DFT results

[r²SCAN] ordered BaZr₀.₅Ti₀.₅O₃ (#225): lattice constant a = 8.191 Å, density = 6.162 g/cm³, mean distance to the nearest neighbour = 2.181 Å, mean distance from Ba to its 12 nearest neighbours = 2.896 Å
[PBEsol] TiGeO4 (Cmmm), neutral Ge vacancy, 24-atom cell: net spin moment of the cell = 4.001 μB, largest spin moment on one atom = 0.824 μB
[HSE03] GeSb₂S₂Te₂ (#160), freestanding sheet, N = 2 layers (remark: doubtful): electron affinity = 6.01 eV
[PET-MAD-S 1.6 (machine-learned potential)] Ti₃VWSi₃ (#182): volume = 14.7 Å³ per atom
[PET-OMAD-S (machine-learned potential)] ordered Hf₁.₅Ti₀.₅CN (#99), (110) face, film 4.5 angstroms in thickness: surface energy = 1.62 J/m²
[PBE] In3P2Sb (Imm2), (010) surface, 6.4 Å film (remark: doubtful: it includes the strain energy of another functional's geometry): surface energy = 0.59 J/m²
[PET-OMat-S (machine-learned potential)] CoPd (#166), (101̄0) face, film 5.3 angstroms in thickness: surface energy = 1.70 J/m²
[PBEsol] ordered PtS₀.₅Se₁.₅ (#8): lattice constant a = 11.59 Å, lattice constant b = 3.713 Å, lattice constant c = 6.431 Å, density = 9.497 g/cm³, mean distance to the nearest neighbour = 2.458 Å, β of the conventional cell = 123.6 °
[PBE] YSc₂N₃ (#139): density of states within about 0.4 eV of the Fermi level = 0.034 states/eV per atom
[PET-MAD-S 1.6 (machine-learned potential)] AlBNAs (#8): energy of formation = -0.42 eV per atom
[PBE+D3] Al3BN4, sheet: ionization potential = 5.49 eV
[PBEsol] MoRu₂Al (#225), W-on-Mo substitution (WMo), 1 in every 8 substituted: substitution energy = -0.07 eV
[PBE+D3(BJ)] ordered Ge₀.₂₅Si₀.₇₅O₂ (#81): computed widest gap near the Fermi level = 5.286 eV, computed gap between filled and empty levels = 5.286 eV
[r2SCAN+rVV10] ordered Mg₀.₂₅Zn₀.₂₅Cd₀.₅O (#36): hole mass (harmonic mean over directions) = 0.640 m_e
[PBEsol] SrLa2S2Se2 (Cc): lattice constant a = 8.826 Å, lattice constant b = 12.56 Å, lattice constant c = 7.626 Å, β of the conventional cell = 124.9 °
[PBEsol+D3(BJ)] ordered AlP₀.₅As₀.₅ (#31), neutral H interstitial (Hᵢ), supercell size: 32 atoms (remark: doubtful): net spin moment of the cell = 0.094 μB, largest spin moment on one atom = 0.005 μB
[PBEsol] MgMn₆SnGe₅ (#187): net moment = 0.91 μB per atom
[PBE] CuAl (#123), (110) face, film 8.2 angstroms in thickness: mean distance to the nearest neighbour = 2.594 Å, distance between the film's outermost nuclei = 6.175 Å, shortest distance between two atoms = 2.559 Å
[revTPSS] w-AlN, (101̄0) face, film 13.5 angstroms in thickness (remark: doubtful: it includes the strain energy of another functional's geometry): surface energy = 2.33 J/m²
[LDA] AlCl₃, neutral Al vacancy (VAl) in a sheet, supercell size: 32 atoms: ionization potential = 7.38 eV
[HSE06@PBE] chalcopyrite ZnSiP2 (I-42d), (110) surface, 5.7 Å film: electron affinity = 5.04 eV
[RPBE] Al₄SiO₈ (#12), (001) face, film 22.1 angstroms in thickness: computed smallest direct gap = 2.733 eV [measured: bulk Al4SiO8 (mullite, Pbam): band gap 7.7 eV (single crystal, electron energy loss)]
[PBE+D3(BJ)] ordered Ga₀.₄Al₀.₆As (#119), (100) face, film 4.1 angstroms in thickness: electron affinity = 3.52 eV
[PET-MAD-S 1.6 (machine-learned potential)] ordered Mg₀.₅Cd₀.₅GeP₂ (#82): shear modulus (Hill average) = 33.34 GPa, Young's modulus (Hill average) = 86.04 GPa, highest zone-centre vibration of the computed cell = 374.9 cm⁻¹, energy of mixing from CdGeP2 and MgGeP2 in the I-42d structure = -0.466 meV/atom, Poisson's ratio (Hill average) = 0.290, longitudinal speed of sound in a polycrystal = 5.470 km/s
[rev-vdW-DF2] YRh2Ge2 (I4/mmm): density of states within about 0.2 eV of the Fermi level = 0.490 states/eV per atom
[PBEsol] PtNiSi₂ (#31), (100) face, film 5.3 angstroms in thickness: work function = 4.76 eV
[GLLB-SC] MgPb4SnSe6 (P2/m) (remark: doubtful): mean electron mass = 0.16 electron masses
[LDA] RuNiSi₂ (#4), neutral Si on the Ni site (SiNi), pure-element reservoirs, 32-atom supercell: defect formation energy = 2.92 eV
[PBE] Ga₃AsSb₂ (#156) (remark: doubtful): density of states within about 0.2 eV of the Fermi level = 0.035 states/eV per atom
[r²SCAN] ordered Sn₀.₅Ge₀.₂₅Si₀.₂₅ (#160), (112̄0) face, H-passivated thin film, t = 8.5 Å: ionization potential = 4.65 eV
[PW91] ordered Cd₀.₅Zn₀.₅Te (#160), (112̄0) face, film 9.0 angstroms in thickness: ionization potential = 5.37 eV
[HSE06@PBE] PbCdSSe (#156), (112̄0) face, film 6.1 angstroms in thickness: computed smallest direct gap = 1.937 eV